Calculated properties

trigonal In6PAs3Sb2 (P3m1), neutral As vacancy (site 1 of 3), 36-site supercell
functional: WC
DOS within ~0.4 eV of EF: 0.458 states/eV per atom

rhombohedral NbZrC2 (R-3m), substitutional W on the Nb site, site fraction 1/7
functional: r2SCAN
DOS within ~0.4 eV of EF: 0.293 states/eV per atom